DFT results

We ran r2SCAN+rVV10 on a free-standing (100) film of 6 cation layers cut from polar orthorhombic (Pca21) HfO2 (polar axis c, 1×2 cell, bare, doped with 1 Ce for Hf per 51 Å² cell, dopants in the outermost cation layer) (remark: not checked against measurements; includes a lasting rearrangement of the host) and found that its mean effective coordination number (ECoN) of Ce is 4.5, its mean Ce bond distance is 2.173 Å, its average net Bader charge per Ce atom is 2.34 e and its bond-vector change averaged over bonds far from the dopants is 0.01 Å.